First-principles data

1. BaGeTe₃ (C2/m, #12): r2SCAN+rVV10 size of the Ge NMR quadrupolar coupling CQ 19.4 MHz, maximum germanium nuclear quadrupole resonance (NQR) frequency 2.99 MHz
2. Co4Ni8Rh (C2/m): DFT-r2SCAN Bader volume averaged over Co sites 10.4 Å^3, Bader volume averaged over Ni sites 10.7 Å^3, Bader volume averaged over Rh sites 14.3 Å^3
3. CsAuAsS3 (C2/m): r2SCAN+rVV10 Bader volume averaged over Cs sites 35.9 Å^3, Bader volume averaged over Au sites 28.9 Å^3, Bader volume averaged over As sites 15.5 Å^3, Bader volume averaged over S sites 29.6 Å^3
4. Pd6Cu2Al (Fmmm): DFT-r2SCAN electron occupation of the 4d subshell per palladium atom 9.4, EF-referenced center of mass of the occupied Pd 4d partial DOS -2.63 eV, electron occupation of the 3d subshell per copper atom 9.7, EF-referenced center of mass of the occupied Cu 3d partial DOS -2.20 eV, electron occupation of the 3p subshell per aluminum atom 2.0, EF-referenced center of mass of the occupied Al 3p partial DOS -4.08 eV